Calculated properties

PBEsol (partly with r2SCAN force constants) + T-matrix and Boltzmann transport predicts that interstitial Cu in alpha-Al2O3 [R-3c] (charge +2, 1 unpaired electron, no free-carrier scattering, 1e20 defects/cm³, averaged over directions) (remark: the same calculation in r2SCAN missed its lab check on dopants that give free carriers; the defect's scattering is probably a little low; leaves out scattering by the defect's spin or reorientation; sensitive to a small gap between the defect's levels) has a LTC at 300 K with the defect modelled as massless and altering only the interatomic force constants of 26.7 W/(m K).
LAK on r2SCAN geometries predicts that an In atom (bonded to 6 O at 2.11 to 2.30 Å) in amorphous multicomponent oxide with In, Ga and Zn cations in a mole ratio of 3:1:1 (defect-free, melt-quenched sample 7) (remark: such values missed their lab check, which had only other elements; a learned potential made the glass) has a quadrupole coupling constant C_Q of ¹¹⁵In of 184 MHz.
r2SCAN on r2SCAN+rVV10 geometries gives a surface Ir atom (bonded to 9 Ir, and to Co of the adsorbate; level with the adsorbate-free surface's top heavy atom) beside reacted Co(CO)3(NO) (split into C2CoNO3 (on Ir) and CO (on Ir)) on bare Ir(111) (coverage 0.98 per nm²) (remark: other products may be lower) a Bader charge on Ir in the ground state of -0.15 e and a q_Bader(Ir) with the core hole (hole charge included) of -0.30 e.
DFT-r2SCAN predicts that Pt diffusion by exchange with a vacancy in hexagonal osmium [P63/mmc] (Os-site substitutional–vacancy pair, vacancy also on the Os site) has a net atomic charge of Pt from Bader analysis, lowest-energy state of -0.47 e, a magnetic moment of the platinum atom in the minimum-energy configuration of 0 μB, a ground-state relaxation volume of -3.1 Å^3 and a d_min(Pt-Os) in the lowest-energy configuration of 2.69 Å.
DFT-HSE06 predicts that the Zn–Zn complex (Zn_Ga–Zn_Ga) in α-gallium(III) nitride (charge 0, spin 1, about Cs symmetry, nucleus: Ga with 4 N at 1.93 to 1.94 Å, 1.93 Å from the atom with the most spin) (remark: probably depends on the cell's size; the isotropic part lacks core polarization) has a ⁶⁹Ga A-tensor eigenvalue of least magnitude of -62.5 MHz, a middle principal value of A(⁶⁹Ga) by magnitude of -65.3 MHz and a ⁶⁹Ga A-tensor eigenvalue of largest magnitude of -67.1 MHz.
r2SCAN+rVV10 gives the etch step (*N)2(*NH)Si(CH3) + HCl(g) → (*N)2(*NH)SiCl + CH4(g) (HCl replacing CH3) on β-Si3N4(0001) surface with 6.0 NH2 groups and 6.0 NH groups per nm² (A_cell = 1.50 nm²) (remark: not checked against measurements; a proton is already shared or passed in the adsorbed state) a pre-reaction adsorption energy (negative = favorable) of -1.06 eV.
DFT-HSE06 predicts that a substitutional Nb impurity at the Al site (Nb_Al) in tetragonal ordered In0.5Al0.5P [P-4m2] has a lowest stable net charge of -1 e.
DD-r2SCAN gives a substitutional Zn impurity at the Y site (Zn_Y) in cubic yttrium(III) oxide (Y site with O coordination number 6 and average bond distance 2.28 Å, supercell moment 1 μB for charge -2, 0 μB for charge -3) (remark: it has rearranged away from the named sites; one charge is never the lowest (negative U); such barriers missed their lab check, and real ones can be far lower) a classical electron-capture energy barrier from the crossing of the configuration-coordinate curves, initial charge -2 of 0.08 eV and a Marcus activation energy for electron capture by the defect in charge state -2 of 0.07 eV.
DFT-HSE06 predicts that the vacancy–Mg complex (V_N–Mg_Al) in wurtzite aluminum nitride (charge +1, spin 1/2, about Cs symmetry, nucleus: Mg with 3 N at 1.99 to 2.01 Å, part of the defect, 3.33 Å from the atom with the most spin) (remark: the isotropic part lacks core polarization) has an A_iso(²⁵Mg) of -7.67 MHz and a ²⁵Mg axial hyperfine parameter b (A∥ = a + 2b) of -1.87 MHz.
DFT-r2SCAN predicts that Ru diffusion by exchange with a vacancy in hexagonal niobium disilicide [P6222] (Nb-site substitutional–vacancy pair, vacancy also on the Nb site) (remark: not checked against measurements; an upper bound; activation energies built on it missed their lab check) has a diffusion barrier along [001] of 5.19 eV, an Em (3D), upper bound of 5.56 eV and a highest saddle-point energy for solute jumps, relative to the most stable solute–vacancy pair of 4.27 eV.
rev-vdW-DF2 gives the dissociation of Mo(NH3)P(PF3)4* into Mo(NH3)P(PF3)3* and PF3* on Mo/N-terminated β-Mo2N(001) (remark: this method missed its lab check) a reaction barrier measured from the adsorbed reactant of 0.86 eV.
r2SCAN on r2SCAN+rVV10 geometries gives a surface W atom (bonded to 10 W, and to B of the adsorbate; level with the adsorbate-free surface's top heavy atom) beside the adsorbed product of the step B2H6 → H* + B2H5* (B2H6 dissociates at its B-H bond) on bare (110)-oriented tungsten surface (surface coverage 0.88 nm⁻²) (remark: the product may have lower forms) a Bader charge on W in the ground state of 0.14 e and a q_Bader(W) with the core hole (hole charge included) of -0.46 e.
r2SCAN+rVV10 gives one Kr atom in a-MgSiO3 (guest stationary in the most stable position of one cell, its centre 2.23 Å from the nearest atom of the empty glass, nearest guest–host pair Kr–O at 2.92 Å) (remark: a learned potential made the glass; bonds of the glass change) a Bader charge on Kr of -0.02 e, a greatest distance moved by any atom of the glass of 0.69 Å and a glass-network distortion energy ΔE_dist of 0.31 eV.
ωB97M-V//ωB97X-D3(BJ) predicts that the gas-phase reaction Si(CH3)2(N(CH3)2)2 + SiCl(OSiH3)3 → SiCl(CH3)2(N(CH3)2) + Si(OSiH3)3(N(CH3)2) (second reactant: a molecular model of a chloride; surface modeled: silica) (remark: not checked against measurements) has a free enthalpy of reaction ΔrG at 100 °C and 1 bar of -28.2 kJ mol⁻¹, a free enthalpy of reaction ΔrG at 200 °C and 1 bar of -29.1 kJ mol⁻¹, a free enthalpy of reaction ΔrG at 300 °C and 1 bar of -30.1 kJ mol⁻¹ and a free enthalpy of reaction ΔrG at 400 °C and 1 bar of -31.2 kJ mol⁻¹.
LAK on r2SCAN geometries predicts that an O atom (bonded to 4 In; 3.42 Å from the defect) at interstitial H (charge -1; as a hydroxyl; nearest metals In at 2.5 Å, In at 2.7 Å, In at 2.9 Å, In at 2.9 Å and In at 3.1 Å) in amorphous In2O3 (remark: such values missed their lab check; a learned potential made the glass; the structure isn't a minimum in HSE06; it may ionize in a larger cell; metals trap two of the electrons, and in HSE06 such forms are almost never as stable as charge +1) has an oxygen-17 quadrupolar coupling C_Q of 1.87 MHz.
harmonic transition-state theory on rev-vdW-DF2 gives the surface reaction SiCl4* → SiCl3* + Cl* over IrSi(011), Si-terminated, axes b < a < c, with a preadsorbed Ir density of 19.1 per nm² (slab cell with a surface area of 1.57 nm²) (remark: this method missed its lab check on clean surfaces' barriers; the surface itself rearranges; may be too fast, as any rise to the separated fragments isn't counted) a base-10 logarithm of the forward reaction rate constant in s⁻¹ at 200 °C of 9.8, a base-10 logarithm of the forward reaction rate constant in s⁻¹ at 300 °C of 10.2 and a base-10 logarithm of the forward reaction rate constant in s⁻¹ at 400 °C of 10.5.
r2SCAN+rVV10 gives the reaction Si-O + HCl → Si-Cl + H-O of one molecule with one Si-O bond in a-SiO2 (normal density, bond-switching model) (at one typical 1.62 Å bond of the attacked SiO4 unit, leaving O shared by 2 Si with a bond angle of 127°, transition-state values) (remark: the glass is a bond-switching model; the highest of 2 saddles) a distance of the departing oxygen atom from the attacked silicon atom of 1.99 Å, a Si(attacked)–Cl(molecule) distance of 2.22 Å, a separation between the incoming molecule's Cl and the transferred H of 2.32 Å and a distance between the leaving O and the transferred H of 0.98 Å.
PBEsol + Kubo-Greenwood predicts that Ta randomly substituted for Al in cubic ruthenium aluminide [Pm-3m] (c = 6.1/100 per lattice site, or 12% relative to Al sites only, static ions, directional average) has a ρ_res of 24.8 μΩ-cm and a ratio of residual resistivity ρ0 to defect content of 4.0 μΩ cm per % of sites.
r2SCAN+rVV10 gives a neutral As atom on Si's site in SiC (4H polytype, (11-20) face, H-covered) (A_cell = 1.07 nm²) (remark: charges from the smooth valence density) a Bader charge of the As atom (in the top atomic layer) of 0.96 e, a Bader charge of the As atom (in the second atomic layer) of 1.31 e, a Bader charge of the As atom (in the third atomic layer) of 1.27 e, a Bader charge of the As atom (in the fourth atomic layer) of 1.29 e, a Bader charge of the As atom (in the fifth atomic layer) of 1.29 e and a Bader charge of the As atom (in the top atomic layer, without that site's H) of 0.83 e.
r2SCAN ΔSCF on HSE06 geometries gives a Ga atom (bonded to 4 O at 1.81 to 2.00 Å; 2.6 Å from the defect's centre; 4.6 Å into the amorphous InGaZnO4 from the interface) at a Ga vacancy with added 2 H (charge +1; 2.1 Å into the amorphous InGaZnO4 from the interface) in a stack of amorphous InGaZnO4 capped with amorphous SiO2 (remark: atoms' shifts narrowly missed their lab check; one small model of the interface; includes a wider rearrangement of the stack; an unsure alignment; atoms move off their sites) a ΔEB(Ga 2p) relative to the same atom in the defect-free system of 0.90 eV.
HISS gives a substitutional Se impurity at the O site (Se_O) in monoclinic gallia (O site with Ga coordination number 3 and average bond distance 1.91 Å, supercell moment 1 μB for charge +1, 0 μB for charge 0) (remark: one charge is never the lowest (negative U); the host also self-traps holes; such values missed their lab check) an emission linewidth at 0 K for hole capture by the 0 charge state of 0.47 eV.
harmonic transition-state theory on rev-vdW-DF2 predicts that the reaction N2H4* → NH2NH* + H* on Rh(111) precovered with 1.9 (EtCp) per nm² (1.57 nm² cell) (remark: this method missed its lab check on clean surfaces' barriers) has a base-10 logarithm of the forward reaction rate constant in s⁻¹ at 200 °C of 5.4, a base-10 logarithm of the forward reaction rate constant in s⁻¹ at 300 °C of 6.6, a base-10 logarithm of the forward reaction rate constant in s⁻¹ at 400 °C of 7.4 and a log10 of the site-normalized backward rate constant in s⁻¹ at unit coverages, 300 °C of 4.2.
LAK with a full core hole on r2SCAN geometries gives an O atom (neighbours Ga at 1.87 Å (which has 4 O), Ga at 1.88 Å (4 O), Ga at 1.92 Å (4 O); 2.9 Å from the defect) at an O vacancy (charge 0; the missing O was bonded to 1 In and 2 Ga; nearest metals Ga at 1.6 Å, In at 1.7 Å, Ga at 2.8 Å, Ga at 3.2 Å and Ga at 3.6 Å) in amorphous In-Ga-Zn oxide (In:Ga:Zn = 2:3:1) (1 eV broadening, energy scale calibrated to ZnO's measured peak) (remark: not checked against measurements; a learned potential made the glass; includes a lasting rearrangement of the glass) an O K-edge XAS peak cross-section (1st of 2 peaks) of 1.44 Mb and an O K-edge XANES peak height (absolute cross section, 2nd of 2 peaks) of 1.02 Mb.
r2SCAN with half a core hole predicts that an O atom (neighbours Ga at 1.83 Å (which has 4 O), Ga at 1.84 Å (4 O), Ga at 1.91 Å (4 O)) in amorphous gallium-zinc oxide (5:1 Ga:Zn) (melt-quench model no. 5, without defects, 1 eV smearing, energy calibration from the experimental ZnO peak position) (remark: not checked against measurements; a learned potential made the glass) has an O K-edge XAS peak cross-section (1st of 2 peaks) of 0.72 Mb and an O K-edge XANES peak height (absolute cross section, 2nd of 2 peaks) of 1.37 Mb.
TASK gives an Al vacancy near the interface of SiO2 on the polar faces of Al0.25Ga0.75N (0.6 Å into the Al0.25Ga0.75N from interface 1, the metal face, (0001), of Al0.25Ga0.75N against SiO2, at a site bonded to 3 N + 1 O) (remark: one site in one model; one charge is only metastable; the defect moves or rebonds away from this site; includes a wider rearrangement of the stack; not converged with the cell's size; the same calculation in HSE06 missed its lab check) a Fermi level position above the Al0.25Ga0.75N VBM where the stable charge state changes between +4 and +3 of -0.64 eV.
LAK on r2SCAN geometries predicts that a Ga atom (bonded to 4 O; 3.17 Å from the defect) at an O vacancy (charge 0; the missing O was bonded to 3 Ga; nearest metals Ga at 1.4 Å, Ga at 1.6 Å, Ga at 2.8 Å, Ga at 3.2 Å and Ga at 3.4 Å) in amorphous In-Ga oxide (In:Ga = 1:5) (remark: such values missed their lab check; a learned potential made the glass) has a nuclear quadrupole coupling constant C_Q of ⁷¹Ga of -16.9 MHz.
rev-vdW-DF2 predicts that an ordered monolayer of the alcohol C10H5F17O (R-OH → RO* + ½ H2, R = 1H,1H,2H,2H-perfluorodecyl) on bare Pt(111) (remark: this kind of calculation missed its lab check) has a surface coverage that minimizes the energy per molecule (out of 2.5, 3 and 3.75) of 2.50 molecules/nm².
LAK on r2SCAN geometries predicts that an O atom (bonded to 2 Ga and 2 Zn at 1.94 to 2.04 Å) in amorphous gallium-zinc oxide (2:1 Ga:Zn) (defect-free, melt-quenched sample 8) (remark: such values missed their lab check; a learned potential made the glass) has an oxygen-17 quadrupolar coupling C_Q of -2.12 MHz.
r2SCAN+rVV10 with HSE06 band edges gives a substitutional Se impurity at the As site (Se_As) in cubic ordered In0.75Al0.25As [P-43m] (ordered alloy, under the most favorable growth conditions for the defect, Δμ_Se = -1.12 eV and Δμ_As = -0.42 eV relative to the elemental phases) (remark: not checked against measurements) a defect formation energy at the valence band maximum (q = +1) of -0.52 eV and an energy of defect formation with the Fermi level at the gap centre of 0.00 eV.
DFT (LDA) predicts that orthorhombic Pca2_1 ZrO2 with Y and Gd on 3.12% and 3.12% of the cation sites and compensating V_O on 1.56% of the O sites (unstressed, disorder represented by a single Zr30YGdO63 quasirandom cell) (remark: not checked against measurements) has a Hill-averaged bulk modulus of 218 GPa and a Hill shear modulus, GH of 100 GPa.
LC-ωPBE-D3(BJ)/SMD//B3LYP-D4 gives OH⁻-induced rupture of the Ge–Ge bond in the model germanium cluster Ge(GeH3)2(OH)-GeH3 in water with N(CH3)4⁺ present (3 additional explicit water molecules, 1 M preassociated etchant, direct pathway without adduct formation) (remark: this method missed its lab check; no saddle was found, so a constrained structure stands in for it) a free energy of TS1 (forming Ge-O, breaking Ge-Ge) relative to isolated reactants at 25 °C of 82.1 kJ mol⁻¹.
r2SCAN+rVV10 gives one Zr atom on free-standing pristine monolayer InSe (remark: not checked against measurements; may not be converged; the highest hop lies on one face, not in the crossing; a lower state that displaces an atom of the sheet isn't counted) a ΔE‡ for passage through the sheet from the most stable site of 1.68 eV.